Computed values

The (11-20) surface of ScSe (P-6m2) (5.4 Å film) was studied in r²SCAN+rVV10, where its calculated E_gap equals 0.0 eV.

The (0 0 1) surface of CuZrHfSi4 (Cmcm) (slab thickness = 3.7 Å) was studied in HISS, where its calculated E_gap equals 0.0 eV.